First-principles data

[r2SCAN+rVV10] antipolar Pbca Hf0.5Zr0.5O2 (001) slab in vacuum (6 cation layers), uncapped, strained -1.5% along both in-plane axes, Hf and Zr each occupying every other cation plane, face indexed on a 10.0 × 5.2 × 5.1 Å lattice (remark: not checked against measurements; the k-mesh can miss a band edge): electron affinity from the bulk CBM, averaged over both surfaces = 3.07 eV